Simulation summary

compound, space group, case, method, result
tetragonal Cu2In2SbSn, P-4m2, -, RPBE, density of electronic states g(E) within roughly 0.2 eV on either side of the Fermi level 0.368 states/eV per atom
α-nickel monosulfide, P6_3/mmc, "biaxial ε_∥ = +2.4%, (11-20) plane", r²SCAN, density of electronic states g(E) within roughly 0.2 eV on either side of the Fermi level 0.577 states/eV per atom
SSe5Ti3, -, "2D slab, biaxial strain ε_∥ = +1.5%", revPBE, density of electronic states g(E) within roughly 0.2 eV on either side of the Fermi level 0.202 states/eV per atom
YB2, P6/mmm, on the lattice of MgB2, DFT-LDA, density of electronic states g(E) within roughly 0.2 eV on either side of the Fermi level 0.417 states/eV per atom; average electron speed at the Fermi level 5.554 10⁵ m/s
trigonal C3GeSn2, P3m1, at a pressure of 4 GPa, r²SCAN, density of electronic states g(E) within roughly 0.2 eV on either side of the Fermi level 0.239 states/eV per atom
δ′-niobium mononitride, -, -, optB88-vdW, density of electronic states g(E) within roughly 0.2 eV on either side of the Fermi level 0.324 states/eV per atom; average electron speed at the Fermi level 3.997 10⁵ m/s
hexagonal GePd2, P6_3/mmc, -, TPSS, density of electronic states g(E) within roughly 0.2 eV on either side of the Fermi level 0.566 states/eV per atom
tetragonal ordered Sr0.5Ca0.5CuO2, P4/mmm, "biaxial ε_∥ = -3%, (110) plane", DFT-LDA, density of electronic states g(E) within roughly 0.2 eV on either side of the Fermi level 0.177 states/eV per atom
orthorhombic CoIrRuTa, Pmmm, "biaxial ε_∥ = -0.5%, (100) plane", r²SCAN, density of electronic states g(E) within roughly 0.2 eV on either side of the Fermi level 0.757 states/eV per atom; average electron speed at the Fermi level 4.198 10⁵ m/s; strain energy per atom 0.870 meV per atom; avg. in-plane stress (+ = tension) -2.050 GPa
rhombohedral AlCr2CuSe6, R3, -, GGA-PBEsol, density of electronic states g(E) within roughly 0.2 eV on either side of the Fermi level 0.555 states/eV per atom; degree of spin polarisation around E_F 51.94 %; highest spin moment of any atom 2.515 μ_B
cubic samarium monosulphide, Fm-3m, -, WC, density of electronic states g(E) within roughly 0.2 eV on either side of the Fermi level 3.884 states/eV per atom; average electron speed at the Fermi level 0.539 10⁵ m/s; degree of spin polarisation around E_F 95.57 %; highest spin moment of any atom 5.628 μ_B
Zr2GaBi, Amm2, +1.5% shear strain between [001] and [010], DFT-LDA, density of electronic states g(E) within roughly 0.2 eV on either side of the Fermi level 0.359 states/eV per atom; average electron speed at the Fermi level 3.775 10⁵ m/s; strain energy per atom 0.442 meV per atom; σ_shear 0.459 GPa
Sr2FeNbO6, P4/mmm, +4.5% biaxial strain in the (110) plane, GGA-PBEsol, density of electronic states g(E) within roughly 0.2 eV on either side of the Fermi level 0.241 states/eV per atom; degree of spin polarisation around E_F -45.55 %; highest spin moment of any atom 3.287 μ_B; strain energy per atom 35.67 meV per atom; avg. in-plane stress (+ = tension) 9.876 GPa
orthorhombic Co3Fe2Pt3, Fmmm, -, GGA-PBEsol, density of electronic states g(E) within roughly 0.2 eV on either side of the Fermi level 0.857 states/eV per atom; degree of spin polarisation around E_F -52.13 %; G_H 111.5 GPa; Young's modulus (Voigt–Reuss–Hill average) 288.4 GPa; highest spin moment of any atom 2.867 μ_B
Pt2GeSi, Pmc21, +2% biaxial strain in the (001) plane, PW91, density of electronic states g(E) within roughly 0.2 eV on either side of the Fermi level 0.261 states/eV per atom
trigonal SSe3TiW, P3m1, "biaxial ε_∥ = +2%, (0001) plane", GFN1-xTB (tight binding), density of electronic states g(E) within roughly 0.2 eV on either side of the Fermi level 0.313 states/eV per atom; strain energy per atom 7.097 meV per atom; avg. in-plane stress (+ = tension) 2.971 GPa
orthorhombic O4TiW, Cmmm, +2.4% axial strain in the [001] direction, GGA-PBE, density of electronic states g(E) within roughly 0.2 eV on either side of the Fermi level 0.683 states/eV per atom; strain energy per atom 5.234 meV per atom; axial stress under uniaxial loading (tensile positive) 6.208 GPa
monoclinic ordered Zr0.5Ti0.5WSi2, Pm, "biaxial ε_∥ = +1.5%, (001) plane", r²SCAN, density of electronic states g(E) within roughly 0.2 eV on either side of the Fermi level 0.616 states/eV per atom
CrCoSeTe, P3m1, -, r²SCAN, density of electronic states g(E) within roughly 0.2 eV on either side of the Fermi level 0.212 states/eV per atom; average electron speed at the Fermi level 3.921 10⁵ m/s; degree of spin polarisation around E_F 96.88 %; highest spin moment of any atom 3.513 μ_B
ZrSi, Cmmm, -, PW91, density of electronic states g(E) within roughly 0.2 eV on either side of the Fermi level 0.451 states/eV per atom
tetragonal BCTa4, I422, under +6.75% shear between [001] and [100], GGA-PBEsol, density of electronic states g(E) within roughly 0.2 eV on either side of the Fermi level 0.504 states/eV per atom; strain energy per atom 30.71 meV per atom; σ_shear 11.07 GPa
hexagonal barium silicide, P6/mmm, at a pressure of 1.5 GPa, RPBE, density of electronic states g(E) within roughly 0.2 eV on either side of the Fermi level 0.639 states/eV per atom
orthorhombic Cr2Ge6Ti, C222, -, GGA-PBEsol, density of electronic states g(E) within roughly 0.2 eV on either side of the Fermi level 0.411 states/eV per atom; degree of spin polarisation around E_F -5.58 %; highest spin moment of any atom 1.069 μ_B
orthorhombic nickel diantimonide, Pnnm, -, DFT-LDA, density of electronic states g(E) within roughly 0.2 eV on either side of the Fermi level 0.421 states/eV per atom